DFT results

Formula & Space group & Case & Method & Result \\
\hline
B2 AlNi & Pm-3m & Ge substituting for Al, 1 in 16 & DFT-r2SCAN & length of lattice vector a 2.863 Å; average distance from the dopant site to its 8 nearest neighbors 2.462 Å; volumetric strain based on volume per atom 0.147 % \\
Ni$_2$CoFe$_2$Mn & No. 10 & - & DFT (LDA) & net magnetic moment μ 1.92 μB per atom \\